First-principles data

CsAuSe2 [Cmcm] by r²SCAN+rVV10 shifted to the HSE06 gap → refractive index at 589 nm (along a) 1.82, refractive index at 589 nm (along b) 2.58, refractive index at 589 nm (along c) 3.33
matlockite-type PbIF by r²SCAN shifted to the HSE06 gap with spin–orbit coupling → refractive index at 589 nm (across c) 2.76, refractive index at 589 nm (along c) 2.33
La$_{4}$O$_{8}$PCl [Pmn2$_{1}$] by r²SCAN shifted to the HSE06 gap → refractive index at 589 nm (along a) 1.88, refractive index at 589 nm (along b) 1.92, refractive index at 589 nm (along c) 1.92
C$_{10}$H$_{14}$Cl$_{3}$NO$_{5}$ [P2$_{1}$] by r²SCAN+rVV10 shifted to the HSE06 gap → refractive index at 589 nm (at 4° from c) 1.61, refractive index at 589 nm (nearly perpendicular to the bc plane) 1.70, refractive index at 589 nm (along b) 1.72
Cr2VSe4 [C2/m] by r²SCAN shifted to the HSE06 gap → refractive index at 589 nm (at 25° from a) 3.90, refractive index at 589 nm (at 46° from c) 3.97, refractive index at 589 nm (at 19° from b) 4.50
C$_{10}$H$_{14}$N$_{8}$O$_{4}$S$_{2}$ [P2$_{1}$/c] by r²SCAN+rVV10 shifted to the HSE06 gap → refractive index at 589 nm (at 40° from a) 1.73, refractive index at 589 nm (along b) 1.75, refractive index at 589 nm (at 43° from c) 1.79
PbLi$_{2}$I$_{4}$ [C2/m] by r²SCAN+rVV10 shifted to the HSE06 gap → refractive index at 589 nm (along c) 2.30, refractive index at 589 nm (along b) 2.40, refractive index at 589 nm (perpendicular to the bc plane) 2.42
SnMnK$_{2}$Br$_{6}$ [R$\bar{3}$] by r²SCAN+U+rVV10 shifted to the HSE06 gap → refractive index at 589 nm (across c) 2.11, refractive index at 589 nm (along c) 2.07
KSF5 [Cc] by r²SCAN shifted to the HSE06 gap → refractive index at 589 nm (at 32° from c) 1.40, refractive index at 589 nm (along b) 1.54, refractive index at 589 nm (at 48° from a) 1.54
CeSrNa$_{2}$Br$_{8}$ [P2/m] by r²SCAN+rVV10 shifted to the HSE06 gap → refractive index at 589 nm (at 35° from a) 2.09, refractive index at 589 nm (at 33° from c) 2.19, refractive index at 589 nm (along b) 2.23
Tc$_{2}$CaSr$_{3}$N$_{6}$ [P$\bar{3}$m1] by r²SCAN shifted to the HSE06 gap → refractive index at 589 nm (across c) 2.60, refractive index at 589 nm (along c) 2.40
Hf$_{7}$SrO$_{15}$ [P1] by r²SCAN shifted to the HSE06 gap → refractive index at 589 nm (at 40° from b) 2.05, refractive index at 589 nm (at 24° from a) 2.07, refractive index at 589 nm (at 36° from c) 2.10
CoFe$_{5}$P$_{6}$O$_{24}$ [R3] by r²SCAN+U shifted to the HSE06 gap → refractive index at 589 nm (across c) 1.97, refractive index at 589 nm (along c) 1.96
K4(CO3)2·3H2O [C2/c] by r²SCAN+rVV10 shifted to the HSE06 gap → refractive index at 589 nm (along b) 1.52, refractive index at 589 nm (at 21° from a) 1.53, refractive index at 589 nm (at 52° from c) 1.55 [lab value: refractive index = 1.474 (at 589 nm, least principal value)]
CaGa2GeO6 [C2/c] by r²SCAN shifted to the HSE06 gap → refractive index at 589 nm (at 6° from a) 1.75, refractive index at 589 nm (along b) 1.76, refractive index at 589 nm (nearly perpendicular to the ab plane) 1.80
RhPbCsCl$_{6}$ [P312] by r²SCAN+rVV10 shifted to the HSE06 gap → refractive index at 589 nm (across c) 1.90, refractive index at 589 nm (along c) 1.85
TcCs$_{2}$Br$_{2}$Cl$_{4}$ [C2/m] by r²SCAN+rVV10 shifted to the HSE06 gap → refractive index at 589 nm (along b) 1.99, refractive index at 589 nm (at 31° from c) 1.99, refractive index at 589 nm (at 30° from a) 2.12
C18H17FO2S [P-1] by r²SCAN+rVV10 shifted to the HSE06 gap → refractive index at 589 nm (at 40° from a) 1.71, refractive index at 589 nm (at 36° from b) 1.85, refractive index at 589 nm (at 35° from c) 1.95
RaClF [P4/nmm] by r²SCAN+rVV10 shifted to the HSE06 gap → refractive index at 589 nm (across c) 1.72, refractive index at 589 nm (along c) 1.71
NbHgCsCl$_{6}$ [P312] by r²SCAN+rVV10 shifted to the HSE06 gap → refractive index at 589 nm (across c) 0.14, refractive index at 589 nm (along c) 1.98
Bi14Mo5O36 [C2] by r²SCAN shifted to the HSE06 gap → refractive index at 589 nm (at 16° from a) 2.37, refractive index at 589 nm (along b) 2.39, refractive index at 589 nm (at 25° from c) 2.41
VTiO$_{3}$ [P1] by r²SCAN+U shifted to the HSE06 gap → refractive index at 589 nm (at 21° from b) 2.65, refractive index at 589 nm (at 22° from a) 2.61, refractive index at 589 nm (at 8° from c) 2.67
Bi$_{9}$LaBa$_{10}$O$_{30}$ [P$\bar{1}$] by r²SCAN shifted to the HSE06 gap → refractive index at 589 nm (at 33° from b) 2.42, refractive index at 589 nm (at 30° from c) 2.48, refractive index at 589 nm (at 5° from a) 2.94
BiSbS$_{3}$ [Pnma] by r²SCAN shifted to the HSE06 gap with spin–orbit coupling → refractive index at 589 nm (along a) 4.34, refractive index at 589 nm (along b) 4.34, refractive index at 589 nm (along c) 3.80